Within PET-MAD, by heating in classical dynamics, O6TlVW (Ima2, #46) (temperature: 1200) is found to have a temperature of its mean structure's first change of symmetry in dynamics under a universal potential of 262 K.

Within PET-MAD, by heating in classical dynamics, SrTa4O11 (Cmmm) (temperature: 1200) is found to have a temperature of its mean structure's first change of symmetry in dynamics under a universal potential of 112 K.

Ba2O6SrTe (R-3, #148) (temperature: 1600) was studied in PET-MAD, by heating in classical dynamics, where its temperature of its mean structure's first change of symmetry in dynamics under a universal potential equals 250 K.

Within PET-OMat, by heating in classical dynamics, Gd12Ru2Cu3Ag2 (Imm2) (temperature: 800) is found to have a temperature of its mean structure's first change of symmetry in dynamics under a universal potential of 425 K.

barium thorate (Pnma, #62) (temperature: 1600) was studied in PET-MAD, by heating in classical dynamics, where its temperature of its mean structure's first change of symmetry in dynamics under a universal potential equals 650 K.

tetragonal tantalum oxyphosphate (temperature: 1200) was studied in PET-MAD, by heating in classical dynamics, where its temperature of its mean structure's first change of symmetry in dynamics under a universal potential equals 188 K.